First-principles data

| Compound | Symmetry | Case | Method | Remark | Result |
|---|---|---|---|---|---|
| TiFeB2 | Pmn2_1, orthorhombic | (100) surface plane, 6.0 Å thick film | r2SCAN | not the ground state | average DOS within approximately ±0.2 eV of the Fermi level 0.586 states/eV per atom; spin polarization near the Fermi level 2.70 %; highest spin magnetic moment among all atomic sites 1.943 μB |
| FeNi | P-6m2, hexagonal | (11-20) surface plane, 8.8 Å thick film | vdW-DF-C09 | - | average DOS within approximately ±0.2 eV of the Fermi level 1.027 states/eV per atom; spin polarization near the Fermi level -60.94 %; highest spin magnetic moment among all atomic sites 3.110 μB |
| ordered TaAs0.5P0.5 | Imm2, orthorhombic | - | PBE+SOC | - | average DOS within approximately ±0.2 eV of the Fermi level 0.127 states/eV per atom |
| Mg3Sn | P6_3/mmc, hexagonal | (0001) surface plane, 10.3 Å thick film | r2SCAN | - | average DOS within approximately ±0.2 eV of the Fermi level 0.365 states/eV per atom |
| fluorite-type PtGa2 | - | (110) surface plane, 10.5 Å thick film | PBE | - | average DOS within approximately ±0.2 eV of the Fermi level 0.397 states/eV per atom |
| TaTe2 | P6_3mc, hexagonal | freestanding sheet, 4-layer | PBE+D3(BJ) | - | average DOS within approximately ±0.2 eV of the Fermi level 0.836 states/eV per atom |
| InBi | P4/nmm | (001) surface, 4.9 Å film | PW91 | doubtful | average DOS within approximately ±0.2 eV of the Fermi level 0.317 states/eV per atom |
| AgAuCuSn | P3m1, trigonal | (11-20) surface plane, 4.2 Å thick film | PBE+D3 | doubtful: the k-mesh, or the interpolation on it, may be too coarse | average DOS within approximately ±0.2 eV of the Fermi level 0.352 states/eV per atom |
| In | Im-3m | - | LDA | - | average DOS within approximately ±0.2 eV of the Fermi level 0.454 states/eV per atom; ⟨vF⟩ 15.29 10⁵ m/s |
| ScSbSeTe2 | R3m, rhombohedral | freestanding sheet, 2-layer | LDA (VWN) | doubtful | average DOS within approximately ±0.2 eV of the Fermi level 0.211 states/eV per atom |
| MoGeSi | Cmcm, orthorhombic | - | PBE | doubtful | average DOS within approximately ±0.2 eV of the Fermi level 0.139 states/eV per atom |
| TaW | Pm-3m, cubic | (110) surface plane, 4.6 Å thick film | WC | - | average DOS within approximately ±0.2 eV of the Fermi level 1.314 states/eV per atom |
| TiCuAl2 | P4/mmm, tetragonal | (110) surface plane, 4.0 Å thick film | PBEsol | - | average DOS within approximately ±0.2 eV of the Fermi level 0.974 states/eV per atom |
| CoPdNi | P3m1, trigonal | (11-20) surface plane, 3.9 Å thick film | PBEsol | - | average DOS within approximately ±0.2 eV of the Fermi level 1.426 states/eV per atom; spin polarization near the Fermi level -74.28 %; highest spin magnetic moment among all atomic sites 2.014 μB |
| W2Mo5 | C2/m, monoclinic | - | PBEsol | - | average DOS within approximately ±0.2 eV of the Fermi level 0.565 states/eV per atom |
| TiVGe2Si2 | F222, orthorhombic | (110) surface plane, 4.2 Å thick film | PBE | - | average DOS within approximately ±0.2 eV of the Fermi level 0.621 states/eV per atom |